crystal; system; method; remark; quadrupole coupling C_Q of ⁷¹Ga [MHz]
amorphous InGaZnO4 of low density (4.75 g/cm³); "Ga atom (bonded to 4 O; 3.60 Å from the defect) at an O vacancy holding one H (charge -1; as H on metal; the missing O was bonded to 1 In, 1 Ga and 1 Zn; nearest metals Zn at 1.6 Å, Ga at 2.0 Å, In at 2.5 Å, Ga at 3.2 Å and Zn at 3.7 Å)"; LAK on r²SCAN geometries; "such values missed their lab check; a learned potential made the glass; metals trap two of the electrons, and in HSE06 such forms are almost never as stable as charge +1"; -12.7